Relaxed structures from a DFT study of hexafluorobutadiene adsorbed on fluorinated rutile TiO2(110), with 5.2 terminal F and 5.2 bridging F per nm²

They can include metastable forms and reference structures, such as a clean host or a free molecule. Learned potentials proposed many of the starting structures, and made any amorphous part.

A slab (C4F18H12O72Ti36), relaxed in r2SCAN+rVV10 with the first 54 atoms held:
142
Lattice="10.9719 0 0 3.3121 10.4601 0 0 0 32" pbc="T T F"
H 0.694 0.504 5
H 3.074 2.247 5
H 5.455 3.991 5
H 7.835 5.734 5
H 10.216 7.477 5
H 12.597 9.221 5
H 6.2 1.511 5.433
O 2.484 1.582 5.391
O 4.865 3.325 5.391
H 8.581 3.255 5.433
H 10.962 4.998 5.433
O 7.245 5.068 5.391
H 2.371 6.741 5.433
O 9.626 6.812 5.391
H 4.751 8.485 5.433
O 12.007 8.555 5.391
H 7.132 10.228 5.433
O 3.415 10.299 5.391
O 6.676 0.872 6.001
O 9.057 2.615 6.001
O 11.438 4.358 6.001
O 2.846 6.102 6.001
O 5.227 7.845 6.001
O 7.608 9.588 6.001
Ti 0 0 7.27
Ti 5.486 0 7.27
O 9.032 0.152 7.27
O 4.321 1.591 7.27
Ti 2.381 1.743 7.27
Ti 7.867 1.743 7.27
O 11.413 1.895 7.27
O 6.701 3.335 7.27
Ti 4.761 3.487 7.27
Ti 10.247 3.487 7.27
O 2.821 3.639 7.27
O 9.082 5.078 7.27
Ti 1.656 5.23 7.27
Ti 7.142 5.23 7.27
O 5.202 5.382 7.27
O 11.463 6.821 7.27
Ti 4.037 6.973 7.27
Ti 9.523 6.973 7.27
O 7.583 7.125 7.27
O 2.871 8.565 7.27
Ti 6.417 8.717 7.27
Ti 11.903 8.717 7.27
O 9.963 8.869 7.27
O 5.252 10.308 7.27
O 6.676 0.872 8.538
O 9.057 2.615 8.538
O 11.438 4.358 8.538
O 2.846 6.102 8.538
O 5.227 7.845 8.538
O 7.608 9.588 8.538
O 2.404 1.735 9.286
O 4.784 3.479 9.286
O 7.165 5.222 9.285
O 9.546 6.966 9.284
O 11.926 8.709 9.284
O 3.335 10.452 9.286
O 8.619 0.724 10.534
Ti 6.679 0.857 10.489
O 4.76 1 10.543
O 10.999 2.467 10.535
Ti 9.061 2.598 10.491
O 7.141 2.744 10.545
O 2.408 4.21 10.535
Ti 11.441 4.34 10.49
O 9.521 4.486 10.546
O 4.788 5.953 10.532
Ti 2.848 6.085 10.49
O 11.901 6.229 10.546
O 7.169 7.697 10.534
Ti 5.23 7.826 10.486
O 3.309 7.972 10.543
O 9.552 9.442 10.533
Ti 7.612 9.571 10.485
O 5.691 9.715 10.545
Ti 1.16 0.826 10.58
Ti 3.537 2.57 10.573
Ti 5.916 4.312 10.578
Ti 8.295 6.053 10.574
Ti 10.679 7.8 10.566
Ti 13.065 9.547 10.57
O 2.394 1.738 11.828
O 4.776 3.481 11.829
O 7.155 5.225 11.828
O 9.537 6.969 11.825
O 11.918 8.712 11.826
O 3.324 10.455 11.827
O 6.693 0.869 12.524
O 9.071 2.607 12.527
O 11.451 4.346 12.526
O 2.861 6.09 12.525
O 5.234 7.829 12.517
O 7.625 9.584 12.514
Ti 5.457 0.057 13.706
Ti 7.837 1.798 13.715
Ti 10.216 3.538 13.715
Ti 12.592 5.284 13.712
Ti 4.001 7.022 13.714
Ti 6.385 8.769 13.68
O 9.03 0.171 13.808
O 4.357 1.557 13.781
O 11.409 1.912 13.815
O 6.74 3.305 13.794
O 2.816 3.654 13.813
O 9.115 5.045 13.79
O 5.196 5.399 13.809
O 11.495 6.785 13.776
O 7.578 7.146 13.791
O 2.906 8.529 13.781
O 9.959 8.89 13.795
O 5.285 10.271 13.773
Ti 10.952 0.04 13.907
Ti 2.358 1.785 13.906
Ti 4.736 3.53 13.907
Ti 7.118 5.273 13.907
Ti 9.496 7.018 13.883
Ti 11.88 8.762 13.879
F 6.689 0.858 15.027
F 9.07 2.608 15.029
F 11.449 4.356 15.027
F 2.856 6.098 15.026
F 5.251 7.84 15.018
F 7.618 9.571 15.008
F 11.927 8.673 15.646
F 2.429 1.682 15.661
F 4.802 3.443 15.663
F 7.169 5.237 15.668
F 9.55 6.966 15.652
F 3.357 10.408 15.663
F 5.938 9.443 17.299
F 5.065 0.053 17.495
C 6.546 8.352 17.671
C 8.844 9.286 17.75
F 10.979 10.187 17.821
F 5.73 7.352 17.853
C 7.876 8.239 17.873
C 10.18 9.16 17.897
F 10.796 8.049 18.165
F 8.328 7.046 18.258

A slab (C4F18H12O72Ti36), relaxed in r2SCAN+rVV10 with the first 54 atoms held:
142
Lattice="10.9719 0 0 3.3121 10.4601 0 0 0 32" pbc="T T F"
H 0.694 0.504 5
H 3.074 2.247 5
H 5.455 3.991 5
H 7.835 5.734 5
H 10.216 7.477 5
H 12.597 9.221 5
H 6.2 1.511 5.433
O 2.484 1.582 5.391
O 4.865 3.325 5.391
H 8.581 3.255 5.433
H 10.962 4.998 5.433
O 7.245 5.068 5.391
H 2.371 6.741 5.433
O 9.626 6.812 5.391
H 4.751 8.485 5.433
O 12.007 8.555 5.391
H 7.132 10.228 5.433
O 3.415 10.299 5.391
O 6.676 0.872 6.001
O 9.057 2.615 6.001
O 11.438 4.358 6.001
O 2.846 6.102 6.001
O 5.227 7.845 6.001
O 7.608 9.588 6.001
Ti 0 0 7.27
Ti 5.486 0 7.27
O 9.032 0.152 7.27
O 4.321 1.591 7.27
Ti 2.381 1.743 7.27
Ti 7.867 1.743 7.27
O 11.413 1.895 7.27
O 6.701 3.335 7.27
Ti 4.761 3.487 7.27
Ti 10.247 3.487 7.27
O 2.821 3.639 7.27
O 9.082 5.078 7.27
Ti 1.656 5.23 7.27
Ti 7.142 5.23 7.27
O 5.202 5.382 7.27
O 11.463 6.821 7.27
Ti 4.037 6.973 7.27
Ti 9.523 6.973 7.27
O 7.583 7.125 7.27
O 2.871 8.565 7.27
Ti 6.417 8.717 7.27
Ti 11.903 8.717 7.27
O 9.963 8.869 7.27
O 5.252 10.308 7.27
O 6.676 0.872 8.538
O 9.057 2.615 8.538
O 11.438 4.358 8.538
O 2.846 6.102 8.538
O 5.227 7.845 8.538
O 7.608 9.588 8.538
O 2.404 1.734 9.286
O 4.785 3.478 9.284
O 7.165 5.22 9.286
O 9.548 6.965 9.284
O 11.925 8.706 9.287
O 3.336 10.452 9.287
O 8.619 0.723 10.532
Ti 6.68 0.857 10.489
O 4.76 0.999 10.546
O 11 2.466 10.531
Ti 9.064 2.596 10.49
O 7.141 2.743 10.546
O 2.409 4.21 10.533
Ti 11.441 4.342 10.487
O 9.521 4.485 10.545
O 4.79 5.954 10.531
Ti 2.854 6.084 10.487
O 11.903 6.229 10.547
O 7.171 7.696 10.532
Ti 5.231 7.831 10.49
O 3.311 7.973 10.545
O 9.551 9.44 10.533
Ti 7.615 9.569 10.489
O 5.692 9.716 10.546
Ti 1.16 0.827 10.572
Ti 3.539 2.57 10.572
Ti 5.927 4.318 10.562
Ti 8.303 6.057 10.582
Ti 10.69 7.805 10.555
Ti 13.068 9.548 10.586
O 2.394 1.74 11.826
O 4.777 3.482 11.824
O 7.156 5.227 11.825
O 9.536 6.968 11.824
O 11.919 8.713 11.828
O 3.325 10.455 11.829
O 6.694 0.86 12.524
O 9.076 2.598 12.525
O 11.45 4.34 12.521
O 2.87 6.094 12.52
O 5.243 7.836 12.525
O 7.624 9.575 12.523
Ti 5.452 0.057 13.71
Ti 7.836 1.793 13.711
Ti 10.213 3.537 13.714
Ti 12.596 5.284 13.69
Ti 4.009 7.027 13.714
Ti 6.389 8.768 13.711
O 9.029 0.166 13.818
O 4.354 1.554 13.773
O 11.409 1.911 13.812
O 6.739 3.3 13.776
O 2.818 3.658 13.795
O 9.114 5.038 13.772
O 5.202 5.401 13.805
O 11.5 6.784 13.761
O 7.58 7.142 13.807
O 2.911 8.53 13.78
O 9.963 8.885 13.807
O 5.289 10.276 13.786
Ti 10.951 0.039 13.913
Ti 2.354 1.786 13.898
Ti 4.736 3.533 13.868
Ti 7.122 5.266 13.909
Ti 9.498 7.02 13.87
Ti 11.882 8.756 13.897
F 6.685 0.867 15.024
F 9.068 2.611 15.027
F 11.453 4.361 15.024
F 2.856 6.088 15.024
F 5.242 7.838 15.026
F 7.623 9.583 15.024
F 4.798 3.446 15.636
F 9.584 6.907 15.634
F 2.423 1.731 15.659
F 7.185 5.187 15.666
F 11.955 8.634 15.656
F 3.356 10.414 15.668
F 12.032 3.508 17.829
C 1.974 4.481 17.826
C 12.454 5.826 17.829
C 3.269 4.106 17.91
F 4.275 4.931 17.931
F 10.152 5.376 17.888
C 11.158 6.201 17.893
F 2.396 6.8 17.86
F 3.622 2.862 18.036
F 10.804 7.444 18.026

A slab (C4F18H12O72Ti36), relaxed in r2SCAN+rVV10 with the first 54 atoms held:
142
Lattice="10.9719 0 0 3.3121 10.4601 0 0 0 32" pbc="T T F"
H 0.694 0.504 5
H 3.074 2.247 5
H 5.455 3.991 5
H 7.835 5.734 5
H 10.216 7.477 5
H 12.597 9.221 5
H 6.2 1.511 5.433
O 2.484 1.582 5.391
O 4.865 3.325 5.391
H 8.581 3.255 5.433
H 10.962 4.998 5.433
O 7.245 5.068 5.391
H 2.371 6.741 5.433
O 9.626 6.812 5.391
H 4.751 8.485 5.433
O 12.007 8.555 5.391
H 7.132 10.228 5.433
O 3.415 10.299 5.391
O 6.676 0.872 6.001
O 9.057 2.615 6.001
O 11.438 4.358 6.001
O 2.846 6.102 6.001
O 5.227 7.845 6.001
O 7.608 9.588 6.001
Ti 0 0 7.27
Ti 5.486 0 7.27
O 9.032 0.152 7.27
O 4.321 1.591 7.27
Ti 2.381 1.743 7.27
Ti 7.867 1.743 7.27
O 11.413 1.895 7.27
O 6.701 3.335 7.27
Ti 4.761 3.487 7.27
Ti 10.247 3.487 7.27
O 2.821 3.639 7.27
O 9.082 5.078 7.27
Ti 1.656 5.23 7.27
Ti 7.142 5.23 7.27
O 5.202 5.382 7.27
O 11.463 6.821 7.27
Ti 4.037 6.973 7.27
Ti 9.523 6.973 7.27
O 7.583 7.125 7.27
O 2.871 8.565 7.27
Ti 6.417 8.717 7.27
Ti 11.903 8.717 7.27
O 9.963 8.869 7.27
O 5.252 10.308 7.27
O 6.676 0.872 8.538
O 9.057 2.615 8.538
O 11.438 4.358 8.538
O 2.846 6.102 8.538
O 5.227 7.845 8.538
O 7.608 9.588 8.538
O 2.404 1.734 9.283
O 4.784 3.478 9.284
O 7.166 5.222 9.283
O 9.546 6.965 9.283
O 11.928 8.709 9.284
O 3.336 10.453 9.284
O 8.62 0.723 10.534
Ti 6.678 0.854 10.494
O 4.761 0.999 10.543
O 11 2.466 10.533
Ti 9.059 2.597 10.494
O 7.141 2.742 10.544
O 2.409 4.209 10.532
Ti 11.44 4.34 10.494
O 9.522 4.485 10.544
O 4.789 5.952 10.531
Ti 2.848 6.084 10.494
O 11.902 6.228 10.544
O 7.17 7.696 10.534
Ti 5.228 7.827 10.49
O 3.31 7.972 10.542
O 9.552 9.44 10.53
Ti 7.611 9.571 10.493
O 5.692 9.716 10.544
Ti 1.159 0.825 10.569
Ti 3.542 2.572 10.57
Ti 5.92 4.313 10.578
Ti 8.3 6.056 10.569
Ti 10.682 7.799 10.575
Ti 13.06 9.541 10.576
O 2.398 1.736 11.825
O 4.778 3.476 11.825
O 7.158 5.219 11.823
O 9.54 6.965 11.825
O 11.918 8.709 11.827
O 3.332 10.448 11.826
O 6.694 0.854 12.525
O 9.074 2.6 12.522
O 11.456 4.344 12.522
O 2.863 6.088 12.522
O 5.239 7.828 12.514
O 7.634 9.579 12.519
Ti 7.93 1.667 13.71
Ti 10.313 3.406 13.712
Ti 1.72 5.15 13.709
Ti 4.102 6.891 13.713
Ti 6.481 8.636 13.687
Ti 8.865 10.383 13.724
O 9.037 0.166 13.787
O 4.358 1.551 13.819
O 11.406 1.905 13.773
O 6.738 3.294 13.808
O 2.822 3.654 13.772
O 9.119 5.037 13.802
O 5.201 5.397 13.772
O 11.5 6.783 13.807
O 7.582 7.138 13.767
O 2.908 8.525 13.806
O 9.962 8.883 13.788
O 5.294 10.269 13.798
Ti 2.436 1.676 13.884
Ti 4.816 3.421 13.908
Ti 7.2 5.164 13.899
Ti 9.578 6.905 13.897
Ti 11.959 8.65 13.909
Ti 3.367 10.39 13.894
F 6.709 0.853 15.025
F 9.078 2.599 15.022
F 11.458 4.339 15.021
F 2.868 6.084 15.022
F 5.254 7.828 15.012
F 7.619 9.556 15.022
F 2.342 1.783 15.644
F 0.027 0.008 15.661
F 4.746 3.541 15.657
F 7.13 5.265 15.653
F 9.501 6.99 15.654
F 11.897 8.739 15.665
F 4.718 1.099 17.093
F 9.247 9.221 17.47
F 5.052 8.856 17.589
C 4.076 0.125 17.758
C 8.058 9.441 17.958
C 4.996 10.056 18.103
C 2.737 0.422 18.178
F 7.594 8.428 18.639
F 3.814 10.356 18.558
F 2.53 1.655 18.659

A slab (C4F18H12O72Ti36), relaxed in r2SCAN+rVV10 with the first 54 atoms held:
142
Lattice="10.9719 0 0 3.3121 10.4601 0 0 0 32" pbc="T T F"
H 0.694 0.504 5
H 3.074 2.247 5
H 5.455 3.991 5
H 7.835 5.734 5
H 10.216 7.477 5
H 12.597 9.221 5
H 6.2 1.511 5.433
O 2.484 1.582 5.391
O 4.865 3.325 5.391
H 8.581 3.255 5.433
H 10.962 4.998 5.433
O 7.245 5.068 5.391
H 2.371 6.741 5.433
O 9.626 6.812 5.391
H 4.751 8.485 5.433
O 12.007 8.555 5.391
H 7.132 10.228 5.433
O 3.415 10.299 5.391
O 6.676 0.872 6.001
O 9.057 2.615 6.001
O 11.438 4.358 6.001
O 2.846 6.102 6.001
O 5.227 7.845 6.001
O 7.608 9.588 6.001
Ti 0 0 7.27
Ti 5.486 0 7.27
O 9.032 0.152 7.27
O 4.321 1.591 7.27
Ti 2.381 1.743 7.27
Ti 7.867 1.743 7.27
O 11.413 1.895 7.27
O 6.701 3.335 7.27
Ti 4.761 3.487 7.27
Ti 10.247 3.487 7.27
O 2.821 3.639 7.27
O 9.082 5.078 7.27
Ti 1.656 5.23 7.27
Ti 7.142 5.23 7.27
O 5.202 5.382 7.27
O 11.463 6.821 7.27
Ti 4.037 6.973 7.27
Ti 9.523 6.973 7.27
O 7.583 7.125 7.27
O 2.871 8.565 7.27
Ti 6.417 8.717 7.27
Ti 11.903 8.717 7.27
O 9.963 8.869 7.27
O 5.252 10.308 7.27
O 6.676 0.872 8.538
O 9.057 2.615 8.538
O 11.438 4.358 8.538
O 2.846 6.102 8.538
O 5.227 7.845 8.538
O 7.608 9.588 8.538
O 2.404 1.734 9.284
O 4.785 3.478 9.284
O 7.165 5.221 9.284
O 9.547 6.965 9.283
O 11.928 8.709 9.281
O 3.336 10.451 9.283
O 8.62 0.723 10.531
Ti 6.679 0.854 10.493
O 4.76 0.998 10.544
O 11 2.466 10.532
Ti 9.059 2.598 10.494
O 7.141 2.742 10.544
O 2.409 4.209 10.531
Ti 11.441 4.341 10.494
O 9.522 4.485 10.544
O 4.789 5.952 10.533
Ti 2.848 6.084 10.492
O 11.902 6.229 10.543
O 7.171 7.696 10.53
Ti 5.231 7.827 10.494
O 3.311 7.972 10.545
O 9.551 9.44 10.533
Ti 7.61 9.57 10.494
O 5.692 9.715 10.543
Ti 1.166 0.831 10.572
Ti 3.543 2.572 10.578
Ti 5.921 4.314 10.572
Ti 8.3 6.055 10.576
Ti 10.679 7.798 10.572
Ti 13.065 9.545 10.562
O 2.397 1.733 11.826
O 4.777 3.476 11.825
O 7.158 5.222 11.825
O 9.539 6.965 11.824
O 11.922 8.707 11.822
O 3.329 10.453 11.824
O 6.694 0.859 12.52
O 9.075 2.6 12.521
O 11.458 4.344 12.522
O 2.862 6.081 12.52
O 5.252 7.83 12.52
O 7.624 9.571 12.522
Ti 7.932 1.662 13.712
Ti 10.313 3.406 13.707
Ti 1.72 5.15 13.715
Ti 4.104 6.889 13.701
Ti 6.483 8.637 13.72
Ti 8.863 10.38 13.706
O 9.029 0.164 13.769
O 4.356 1.55 13.808
O 11.414 1.911 13.773
O 6.739 3.294 13.804
O 2.821 3.651 13.784
O 9.12 5.039 13.804
O 5.201 5.391 13.776
O 11.5 6.78 13.798
O 7.583 7.139 13.784
O 2.913 8.526 13.796
O 9.966 8.881 13.775
O 5.29 10.267 13.81
Ti 2.436 1.677 13.91
Ti 4.819 3.417 13.905
Ti 7.199 5.16 13.904
Ti 9.578 6.906 13.905
Ti 11.96 8.646 13.877
Ti 3.369 10.391 13.879
F 6.698 0.853 15.02
F 9.08 2.595 15.021
F 11.456 4.341 15.023
F 2.866 6.093 15.021
F 5.242 7.816 15.012
F 7.641 9.569 15.018
F 10.944 0.04 15.644
F 11.911 8.732 15.642
F 2.359 1.77 15.665
F 4.756 3.507 15.659
F 7.133 5.252 15.658
F 9.526 6.995 15.66
F 5.814 9.563 17.057
F 4.514 7.197 17.667
C 3.929 8.392 17.867
C 4.804 9.525 17.944
F 12.825 7.347 17.974
C 13.564 8.421 17.971
F 12.873 9.514 18.13
C 1.392 0.088 18.801
F 2.16 1.141 18.761
F 0.506 0.15 19.762

A slab (C4F18H12O72Ti36, net moment 0.6 μB), relaxed in r2SCAN+rVV10 with the first 54 atoms held:
142
Lattice="10.9719 0 0 3.3121 10.4601 0 0 0 32" pbc="T T F"
H 0.694 0.504 5
H 3.074 2.247 5
H 5.455 3.991 5
H 7.835 5.734 5
H 10.216 7.477 5
H 12.597 9.221 5
H 6.2 1.511 5.433
O 2.484 1.582 5.391
O 4.865 3.325 5.391
H 8.581 3.255 5.433
H 10.962 4.998 5.433
O 7.245 5.068 5.391
H 2.371 6.741 5.433
O 9.626 6.812 5.391
H 4.751 8.485 5.433
O 12.007 8.555 5.391
H 7.132 10.228 5.433
O 3.415 10.299 5.391
O 6.676 0.872 6.001
O 9.057 2.615 6.001
O 11.438 4.358 6.001
O 2.846 6.102 6.001
O 5.227 7.845 6.001
O 7.608 9.588 6.001
Ti 0 0 7.27
Ti 5.486 0 7.27
O 9.032 0.152 7.27
O 4.321 1.591 7.27
Ti 2.381 1.743 7.27
Ti 7.867 1.743 7.27
O 11.413 1.895 7.27
O 6.701 3.335 7.27
Ti 4.761 3.487 7.27
Ti 10.247 3.487 7.27
O 2.821 3.639 7.27
O 9.082 5.078 7.27
Ti 1.656 5.23 7.27
Ti 7.142 5.23 7.27
O 5.202 5.382 7.27
O 11.463 6.821 7.27
Ti 4.037 6.973 7.27
Ti 9.523 6.973 7.27
O 7.583 7.125 7.27
O 2.871 8.565 7.27
Ti 6.417 8.717 7.27
Ti 11.903 8.717 7.27
O 9.963 8.869 7.27
O 5.252 10.308 7.27
O 6.676 0.872 8.538
O 9.057 2.615 8.538
O 11.438 4.358 8.538
O 2.846 6.102 8.538
O 5.227 7.845 8.538
O 7.608 9.588 8.538
O 2.404 1.734 9.287
O 4.784 3.478 9.286
O 7.164 5.22 9.287
O 9.548 6.965 9.286
O 11.925 8.706 9.289
O 3.336 10.451 9.288
O 8.619 0.722 10.533
Ti 6.679 0.857 10.487
O 4.76 0.999 10.547
O 10.999 2.466 10.532
Ti 9.063 2.595 10.487
O 7.141 2.742 10.546
O 2.409 4.21 10.534
Ti 11.44 4.342 10.484
O 9.521 4.485 10.546
O 4.79 5.954 10.532
Ti 2.854 6.083 10.484
O 11.902 6.229 10.548
O 7.17 7.696 10.533
Ti 5.231 7.831 10.487
O 3.311 7.973 10.545
O 9.551 9.44 10.534
Ti 7.615 9.569 10.487
O 5.692 9.716 10.547
Ti 1.159 0.827 10.572
Ti 3.539 2.57 10.571
Ti 5.926 4.318 10.563
Ti 8.302 6.057 10.582
Ti 10.69 7.805 10.554
Ti 13.068 9.548 10.587
O 2.393 1.74 11.827
O 4.776 3.482 11.826
O 7.155 5.226 11.827
O 9.535 6.968 11.825
O 11.918 8.713 11.829
O 3.324 10.455 11.83
O 6.694 0.86 12.524
O 9.074 2.597 12.525
O 11.449 4.34 12.52
O 2.87 6.094 12.52
O 5.242 7.836 12.526
O 7.623 9.575 12.524
Ti 5.451 0.056 13.71
Ti 7.835 1.792 13.711
Ti 10.212 3.536 13.712
Ti 12.596 5.283 13.685
Ti 4.009 7.027 13.714
Ti 6.389 8.768 13.71
O 9.027 0.165 13.82
O 4.353 1.554 13.774
O 11.407 1.911 13.812
O 6.738 3.3 13.778
O 2.817 3.658 13.794
O 9.113 5.037 13.772
O 5.201 5.401 13.806
O 11.5 6.784 13.761
O 7.579 7.141 13.808
O 2.91 8.529 13.783
O 9.962 8.885 13.809
O 5.288 10.276 13.788
Ti 10.95 0.039 13.913
Ti 2.354 1.785 13.895
Ti 4.735 3.533 13.867
Ti 7.122 5.265 13.909
Ti 9.497 7.019 13.866
Ti 11.881 8.754 13.898
F 6.684 0.867 15.025
F 9.068 2.611 15.028
F 11.453 4.362 15.024
F 2.853 6.086 15.025
F 5.241 7.837 15.028
F 7.622 9.583 15.025
F 4.792 3.448 15.637
F 9.585 6.903 15.633
F 2.42 1.735 15.659
F 7.184 5.187 15.667
F 11.953 8.631 15.657
F 3.355 10.416 15.669
F 12.011 3.471 17.81
C 1.949 4.444 17.812
C 12.432 5.787 17.819
C 3.248 4.07 17.9
F 4.248 4.899 17.93
F 10.129 5.337 17.864
C 11.133 6.162 17.88
F 2.37 6.761 17.86
F 3.6 2.828 18.026
F 10.782 7.403 18.021

A slab (C4F18H12O72Ti36, net moment 2 μB), relaxed in r2SCAN+rVV10 with the first 54 atoms held:
142
Lattice="10.9719 0 0 3.3121 10.4601 0 0 0 32" pbc="T T F"
H 0.694 0.504 5
H 3.074 2.247 5
H 5.455 3.991 5
H 7.835 5.734 5
H 10.216 7.477 5
H 12.597 9.221 5
H 6.2 1.511 5.433
O 2.484 1.582 5.391
O 4.865 3.325 5.391
H 8.581 3.255 5.433
H 10.962 4.998 5.433
O 7.245 5.068 5.391
H 2.371 6.741 5.433
O 9.626 6.812 5.391
H 4.751 8.485 5.433
O 12.007 8.555 5.391
H 7.132 10.228 5.433
O 3.415 10.299 5.391
O 6.676 0.872 6.001
O 9.057 2.615 6.001
O 11.438 4.358 6.001
O 2.846 6.102 6.001
O 5.227 7.845 6.001
O 7.608 9.588 6.001
Ti 0 0 7.27
Ti 5.486 0 7.27
O 9.032 0.152 7.27
O 4.321 1.591 7.27
Ti 2.381 1.743 7.27
Ti 7.867 1.743 7.27
O 11.413 1.895 7.27
O 6.701 3.335 7.27
Ti 4.761 3.487 7.27
Ti 10.247 3.487 7.27
O 2.821 3.639 7.27
O 9.082 5.078 7.27
Ti 1.656 5.23 7.27
Ti 7.142 5.23 7.27
O 5.202 5.382 7.27
O 11.463 6.821 7.27
Ti 4.037 6.973 7.27
Ti 9.523 6.973 7.27
O 7.583 7.125 7.27
O 2.871 8.565 7.27
Ti 6.417 8.717 7.27
Ti 11.903 8.717 7.27
O 9.963 8.869 7.27
O 5.252 10.308 7.27
O 6.676 0.872 8.538
O 9.057 2.615 8.538
O 11.438 4.358 8.538
O 2.846 6.102 8.538
O 5.227 7.845 8.538
O 7.608 9.588 8.538
O 2.412 1.74 9.307
O 4.78 3.476 9.323
O 7.164 5.221 9.323
O 9.532 6.955 9.308
O 11.916 8.699 9.296
O 3.34 10.455 9.295
Ti 13.113 9.58 10.396
O 8.632 0.71 10.528
Ti 1.309 0.935 10.527
Ti 6.692 0.858 10.47
O 11.009 2.458 10.537
Ti 9.075 2.602 10.471
Ti 5.971 4.349 10.534
Ti 11.453 4.348 10.472
O 4.791 5.955 10.548
Ti 2.858 6.094 10.475
Ti 5.239 7.838 10.475
Ti 10.633 7.764 10.526
O 3.301 7.989 10.545
O 9.559 9.432 10.535
Ti 7.622 9.577 10.47
O 4.762 1.005 10.569
O 7.143 2.743 10.563
O 2.415 4.211 10.555
O 9.519 4.488 10.569
O 11.898 6.24 10.553
O 7.171 7.694 10.556
O 5.685 9.726 10.553
Ti 3.639 2.641 10.67
Ti 8.303 6.056 10.671
O 11.929 8.728 11.835
O 3.308 10.444 11.834
O 2.384 1.733 11.852
O 4.781 3.486 11.863
O 7.15 5.222 11.863
O 9.55 6.973 11.854
O 6.716 0.836 12.534
O 9.091 2.577 12.534
O 11.459 4.344 12.537
O 2.859 6.109 12.54
O 5.226 7.842 12.539
O 7.631 9.571 12.534
Ti 11.913 8.713 13.61
Ti 3.329 10.448 13.61
Ti 5.482 0.011 13.723
Ti 7.875 1.751 13.718
Ti 10.252 3.499 13.728
Ti 1.692 5.201 13.729
Ti 4.056 6.957 13.744
Ti 6.447 8.683 13.723
O 4.353 1.547 13.824
O 6.742 3.292 13.821
O 2.814 3.647 13.837
O 9.127 5.039 13.82
O 5.199 5.401 13.843
O 7.593 7.145 13.841
O 5.258 10.267 13.849
O 9.055 0.141 13.921
O 11.396 1.87 13.882
O 11.522 6.825 13.872
O 2.881 8.55 13.908
O 9.995 8.883 13.883
Ti 2.377 1.714 13.989
Ti 4.776 3.48 13.962
Ti 7.16 5.222 13.962
Ti 9.566 6.974 13.988
F 7.621 9.582 15.05
F 6.699 0.869 15.053
F 9.068 2.602 15.06
F 11.453 4.347 15.053
F 2.866 6.084 15.065
F 5.247 7.839 15.063
F 2.413 1.726 15.75
F 4.79 3.456 15.719
F 7.174 5.204 15.72
F 9.559 6.908 15.749
F 3.6 10.383 16.033
F 11.798 8.762 16.155
F 9.855 9.336 16.973
C 11.144 9.295 17.245
C 14.156 10.291 17.347
C 8.339 0.234 17.536
C 9.604 0.651 17.563
F 3.007 9.001 17.597
F 7.373 1.097 17.795
F 9.872 1.925 17.801
F 0.867 0.292 18.082
F 11.347 8.45 18.25
